Simulation summary

Calculations on the cobalt vacancy (V_Co) in CoAsS (Pmn2₁) (in the growth that favours it most) with r2SCAN with HSE06 band edges (remark: further charges may be stable) yield a formation energy with the Fermi level at midgap of 1.92 eV. Calculations on Mg on Sn's site in MgHgSn2P4 (I-4) (site 2d at 0 0.5 0.75, in the growth that favours it most) with r2SCAN+rVV10 with HSE06 band edges (remark: further charges may be stable) yield a formation energy with the Fermi level at midgap of 1.67 eV.